First-principles data

compound & space group & system & functional & remark & result \\
\hline
ordered Sn0.5Ge0.5Se0.5Te0.5 & Pmm2 & - & DFT (PBEsol) & - & formation energy -0.21 eV/atom \\
ordered Fe2Ga0.5Al0.5B2 & Cmmm & ferromagnetic (001) planes stacked antiferromagnetically & DFT (PBEsol) & - & net spin moment 0.00 μ_B/atom \\
Cd4Ni & I4/mmm & - & DFT (r2SCAN) & - & theoretical band gap E_g 0.00 eV \\
NiCo2Fe3 & P4/mmm & - & DFT (PBEsol) & - & net spin moment 2.05 μ_B/atom \\
Li6AsO5Cl & F-43m & - & DFT (PBE) & doubtful & hole effective mass m_h* harmonically averaged over directions 2.586 m_e \\
Ga2BAs3 & Imm2 & -2% isotropic strain within the (010) plane & LAK & - & theoretical band gap E_g 0.90 eV \\
ordered Hg0.5Zn0.5Te & P-4m2 & at the lattice parameters of CdZnTe2 & revPBE+D3(BJ) & without LO-TO splitting & highest-frequency Γ mode without LO–TO splitting 187 cm⁻¹ \\
AlFeBi2O6 & Amm2 & - & DFT (PBEsol) & not the ground state; doubtful: the cells may be in different spin or electronic states, so their differences needn't come from the stated change & V/N 11.5 Å³ per atom \\